Simulation summary

Compound  Symmetry  System  Functional  Remark  Result  experimental value
Mg₃Ti₃In₂  Amm2, orthorhombic  -  DFT-LDA  -  electronic DOS in a window of about ±0.2 eV centered on the Fermi energy 0.754 states/eV per atom  -
La₂RuZn₃  R3̄m, rhombohedral  -  r2SCAN meta-GGA  -  formation energy per atom -0.29 eV per atom  -
GeBi₂Te₄  R3̄m, rhombohedral  -  optB88-vdW  doubtful: it includes the strain energy of another functional's geometry  formation energy per atom -0.18 eV per atom  formation enthalpy = -114 kJ/mol, or -0.169 eV/atom
osmium dioxide (OsO₂)  P4₂/mnm, tetragonal  under +5.4% shear between [110] and [001]  HSE06 hybrid DFT  -  calculated energy gap 0.00 eV  -
LaTiSiGe₂  I4̄m2, tetragonal  -  PET-OMat-S (machine-learned potential)  -  average volume per atom 20.1 Å³ per atom  -
antifluorite Mg2Ge  Fm-3m  -  r2SCANh  -  average volume per atom 21.3 Å³ per atom  -
Ga2AlPSb2  P3m1  -  r2SCAN meta-GGA  -  calculated energy gap 0.53 eV  -
Ca₄GeP  P4/mmm, tetragonal  -  MS-PBEl  -  electronic DOS in a window of about ±0.2 eV centered on the Fermi energy 0.392 states/eV per atom  -
YSc2  R-3m  -  optB86b-vdW  -  formation energy per atom 0.04 eV per atom  -
Ti₂Pt₂GePb  R3m, rhombohedral  -  r2SCAN meta-GGA  -  directional harmonic mean hole mass ⟨1/m_h*⟩⁻¹ 0.634 m_e  -
tetrapalladium sulfide (Pd₄S)  P4̄2₁c, tetragonal  [100] axis strained by +3.6%, remaining dimensions unchanged  DFT (PBEsol)  -  electronic DOS in a window of about ±0.2 eV centered on the Fermi energy 0.549 states/eV per atom; E_strain 14.05 meV per atom; σ (uniaxial, tension positive) 8.142 GPa  -
ordered PbGe₃.₅Si₁.₅  P3m1, trigonal  -  PET-OMat-S (machine-learned potential)  without LO-TO splitting  highest optical phonon frequency at Γ 416 cm-1  -
CuNiO2  C2/m  -0.5% biaxial strain in the (001) plane  r2SCAN+rVV10  doubtful  net spin moment 0.25 μ_B/atom  -
In₂Ga₂AlAs₅  Imm2, orthorhombic  -  r2SCAN meta-GGA  -  average volume per atom 24.9 Å³ per atom  -
AgBiOSe  P4/nmm  -  SevenNet-l3i5+D3(BJ) (machine-learned potential)  -  lowest ω_opt(Γ) (< 0 if imaginary) 29.77 cm-1  -
K₂PdSe₂  Immm, orthorhombic  -  PET-OMat-S (machine-learned potential)  -  average volume per atom 28.0 Å³ per atom  -
chalcopyrite cadmium tin arsenide  -  uniaxial strain ε = +1% along [110]  r2SCAN+D3(BJ)  -  E_strain 0.575 meV per atom; σ (uniaxial, tension positive) 0.668 GPa  -
B₃PAsSb  Cm, monoclinic  -  r2SCAN meta-GGA  -  ⟨d⟩ from the B site to its 4 NNs 2.106 angstrom  -
FrScSe₂  R3̄m, rhombohedral  -  HISS  -  stiffness matrix element C13 24.04 GPa; stiffness matrix element C33 95.10 GPa; stiffness matrix element C44 26.19 GPa; VRH Poisson's ratio 0.246; v_L (polycrystal) 3.659 km/s; transverse elastic wave velocity in the polycrystal 2.123 km/s  -
Zr₃Sc₃Ru₂Pd₄  I4/mmm, tetragonal  biaxial ε_∥ = -1.6%, (110) plane  DFT (PBEsol)  -  lowest ω_opt(Γ) (< 0 if imaginary) 68.83 cm-1  -
Hf₃WO₈  Immm, orthorhombic  -  HSE12  doubtful  calculated energy gap 1.44 eV  -
TiAg  Pmma, orthorhombic  biaxial ε_∥ = -1.2%, (010) plane  HSE03  -  net spin moment 0.75 μ_B/atom  -
TaRuNiCu  Pmmm  -1.6% biaxial strain in the (001) plane  DFT (PBEsol)  -  average volume per atom 12.8 Å³ per atom  -
ZrSn₂S₄Se₂  Cm, monoclinic  biaxial ε_∥ = -0.75%, (010) plane  r2SCAN+D3(BJ)  without LO-TO splitting  highest optical phonon frequency at Γ 332 cm-1  -
aluminum niobate (AlNbO₄)  Cmmm, orthorhombic  uniaxial strain ε = +3% along [100]  DD-PBE0  -  calculated energy gap 3.16 eV  -
Mg2GeO4  Fd-3m  at 3 GPa  HSE06@PBE  -  calculated energy gap 5.27 eV  Mg2GeO4 (spinel, Fd-3m): optical gap = 5.1 eV (film, spectroscopic ellipsometry)
Cd₆MgS₇  R3m, rhombohedral  -  PET-MAD-S 1.6 (machine-learned potential)  -  formation energy per atom -0.95 eV per atom  -
monoclinic dicopper tin trisulfide  -  -  PET-MAD-S 1.6 (machine-learned potential)  without LO-TO splitting  highest optical phonon frequency at Γ 350 cm-1  -
Sr2CuO4  I4/mmm  -  MS-PBEl  -  electronic DOS in a window of about ±0.2 eV centered on the Fermi energy 0.311 states/eV per atom  -
CaZn4  I4/mmm  -  r2SCAN meta-GGA  -  average volume per atom 18.5 Å³ per atom  -
BaCuZnSn  R3m  -  r2SCAN+SOC  -  electronic DOS in a window of about ±0.2 eV centered on the Fermi energy 0.565 states/eV per atom; Fermi velocity averaged over the Fermi surface 4.614 10⁵ m/s  -
Fr2NaGaF6  Fm-3m  -  r2SCAN meta-GGA  doubtful  directional harmonic mean hole mass ⟨1/m_h*⟩⁻¹ 3.088 m_e  -